DFT results

When a (001)-oriented surface of monoclinic BaSeS3 (P2_1/m, No. 11) (20.4 Å slab) is calculated with PBE+D3(BJ) (remark: doubtful: it includes the strain energy of another functional's geometry), the surface formation energy is 0.39 J/m2. We ran LAK on a neutral In vacancy (site 1 of 3) in In3AlPAs3 (P3m1) (32-atom cell) and found that its maximum spin magnetic moment on a single atom is 0.353 Bohr magnetons. We ran DFT (r2SCAN) on a substitutional iron impurity at the manganese site in rutile MnF2 (P4_2/mnm, No. 136) (site fraction 1/8) and found that its total spin moment per cell is 1 Bohr magnetons and its maximum spin magnetic moment on a single atom is 4.215 Bohr magnetons. We ran DFT (PBE) on a substitutional mercury impurity at the lithium site (site 1 of 2) in rhombohedral Li2TaNbO6 (R3, No. 146) (site fraction 1/8) and found that its energy of substitution is 5.97 eV. When the (110) surface of TaVRu2 (P4/mmm) (10.3 Å film) is calculated with DFT (LDA), the density of electronic states g(E) within roughly 0.2 eV on either side of the Fermi level is 1.059 states/eV per atom. We ran revPBE on a (001)-oriented surface of orthorhombic Sc2TaNbO8 (Immm, No. 71) (6.8 Å slab) and found that its conduction band minimum below the vacuum level is 3.68 eV. We ran DFT (LDA) on an atomically thin sheet of rhombohedral BiSbSeTe2 (R3m, No. 160) (3-layer-thick film) (remark: doubtful) and found that its conduction band minimum below the vacuum level is 4.77 eV. We ran DFT (PBE) on a (111)-oriented surface of cubic Fe (Fm-3m, No. 225) (5.9 Å slab) (remark: doubtful) and found that its net spin moment is 0.21 μB/atom. We ran SevenNet-l3i5 (machine-learned potential) on TiIrO4 (Cmmm) (remark: without LO-TO splitting) and found that its ω_max(Γ) is 730 cm^-1. When CuAg2TeS3Cl (Cm) is calculated with PBE+D3(BJ), the ΔE_mix vs. R3m Cu3TeS3Cl and R3m Ag3TeS3Cl is -3.971 meV atom⁻¹. When a (001)-oriented surface of rock-salt ZrN (Fm-3m, No. 225) (11.5 Å slab) is calculated with DFT (PBE), the surface formation energy is 1.37 J/m2. When V substituting for Ti in Ti2HfCN2 (P-3m1) (1 in 8) is calculated with PET-OMat-S (machine-learned potential), the energy of substitution is 1.24 eV.